Compound; Symmetry; System; Functional; Result; experimental value
TiV₂Ru; #71; -; HSE12s; "mean density of states in a window of roughly ±0.2 eV centred on EF 0.445 states/eV per atom; average vF 5.648 10⁵ m/s"; -
Ag₂CuAsTe₄; #82; (110)-plane biaxial strain: -1%; DFT (LDA); "mean density of states in a window of roughly ±0.2 eV centred on EF 0.351 states/eV per atom; strain energy per atom 1.194 meV per atom; direction-averaged in-plane stress σip (positive for tension) -0.710 GPa"; -
rock-salt CdS; -; +1% [110] uniaxial strain, lateral dimensions fixed; hybrid DFT (HSE06); calculated VBM–CBM gap 1.20 eV; unstrained CdS (phase not stated): band gap 2.42 eV (direct, bulk)
Cu₂ZnSnSe₃S; #8; -; PET-OMat-S (machine-learned potential); formation energy per atom -0.41 eV per atom; -